First-principles data

Q: What does DFT-PBEsol give for interstitial H in a stack of amorphous SiO2 between TiN(001) electrodes with 1.7 more O per nm² (3.2 Å inside the electrode from interface 1, 8.6×10¹³ per cm²) (remark: one site in one model)?
A: The hydrogen Bader charge is -0.34 e.

Q: What does DFT (r2SCAN) give for H on O's site in ZrO2 [P42/nmc] (remark: this charge state isn't settled)?
A: The net atomic charge of H from Bader analysis, defect charge state +3 is 0.58 e, the net atomic charge of H from Bader analysis, defect charge state +1 is -0.62 e, the net atomic charge of H from Bader analysis, defect charge state -1 is -0.61 e and the net atomic charge of H from Bader analysis, defect charge state -3 is -0.62 e.

Q: What does r2SCAN+rVV10 give for a H-for-Sb substitution in zinc-blende indium monoantimonide [F-43m, no. 216]?
A: The net atomic charge of H from Bader analysis, defect charge state +2 is -0.39 e and the net atomic charge of H from Bader analysis, defect charge state 0 is -0.38 e.

Q: What does r2SCAN+rVV10 give for interstitial H in In4AsP3 [P-43m] (an ordered alloy)?
A: The net atomic charge of H from Bader analysis, defect charge state +1 is -0.56 e and the net atomic charge of H from Bader analysis, defect charge state -1 is -0.56 e.

Q: What does DFT (r2SCAN) give for H in an interstitial position in c-boron monophosphide (remark: this charge state isn't settled)?
A: The net atomic charge of H from Bader analysis, defect charge state +1 is -0.51 e and the net atomic charge of H from Bader analysis, defect charge state -1 is -0.35 e.

Task: estimate the DFT-PBEsol result for W(110)/m-HfO2(010)/W(110) stack with an interstitial H (3.8 angstrom beneath interface no. 1 within the electrode, 9.4×10¹³ per square centimetre) (remark: one site in one model).
Answer: hydrogen Bader charge -0.51 e

Task: estimate the r2SCAN+rVV10 result for H in an interstitial position in rhombohedral dibismuth tritelluride.
Answer: net atomic charge of H from Bader analysis, defect charge state +1 -0.07 e and net atomic charge of H from Bader analysis, defect charge state -1 -0.30 e

Task: estimate the DFT (r2SCAN) result for H in an interstitial position in bixbyite diindium trioxide.
Answer: net atomic charge of H from Bader analysis, defect charge state +1 0.60 e

Q: What does r2SCAN+rVV10 give for H on Se's site in GeAsSe [Pnna]?
A: The net atomic charge of H from Bader analysis, defect charge state +1 is -0.29 e, the net atomic charge of H from Bader analysis, defect charge state 0 is -0.28 e and the net atomic charge of H from Bader analysis, defect charge state -1 is -0.30 e.

Q: What does DFT (r2SCAN) give for H on O's site in Si2ON2 [Cmc21] (remark: this charge state isn't settled)?
A: The net atomic charge of H from Bader analysis, defect charge state -2 is -0.72 e.

Q: What does r2SCAN+rVV10 give for a H-for-Te substitution in hexagonal molybdenum(IV) telluride (remark: this charge state isn't settled)?
A: The net atomic charge of H from Bader analysis, defect charge state -1 is -0.43 e.

Task: estimate the LAK result for H_i in an amorphous-Al2O3 stack bounded by Mo(110) electrodes, with 6.2 more O atoms per nm² (3.3 angstrom beneath interface no. 1 within the electrode, 8.9×10¹³ per square centimetre) (remark: one site in one model).
Answer: hydrogen Bader charge -0.63 e

Task: estimate the hybrid DFT (HSE06) result for interstitial H in a stack of amorphous HfO2 and amorphous SiO2 between TiN(001) electrodes with 1.7 more O per nm² (3.2 Å inside the electrode from interface 1 (with the amorphous HfO2), 8.6×10¹³ per cm²) (remark: one site in one model).
Answer: hydrogen Bader charge -0.39 e

Task: estimate the DFT (r2SCAN) result for a H-for-O substitution in rutile germanium(IV) oxide.
Answer: net atomic charge of H from Bader analysis, defect charge state +1 -0.48 e

Task: estimate the DFT (r2SCAN) result for H in an interstitial position in LiNbO3-type lithium metatantalate.
Answer: net atomic charge of H from Bader analysis, defect charge state +1 0.61 e and net atomic charge of H from Bader analysis, defect charge state -1 -0.43 e

Task: estimate the DFT (r2SCAN) result for H on O's site in β-Ga2O3 [C2/m] (on the 4i site with 3 Ga neighbours at a mean 1.87 Å).
Answer: net atomic charge of H from Bader analysis, defect charge state +1 -0.48 e and net atomic charge of H from Bader analysis, defect charge state -1 -0.43 e